First-principles data

Formula; Case; Functional; Remark; ⁶⁷Zn NQCC (C_Q) [MHz]
amorphous In-Ga-Zn-O (In:Ga:Zn = 1:1:4); "Zn atom (bonded to 5 O; to 4 O without the defect; 3.77 Å from the defect) at interstitial H (charge -1; as H on metal; nearest metals Ga at 1.5 Å, Ga at 2.3 Å, Zn at 2.5 Å, Zn at 3.0 Å and Ga at 3.1 Å)"; HSE06 on r2SCAN geometries; "such values missed their lab check; a learned potential made the glass; usually not the lowest form at this charge"; 16.5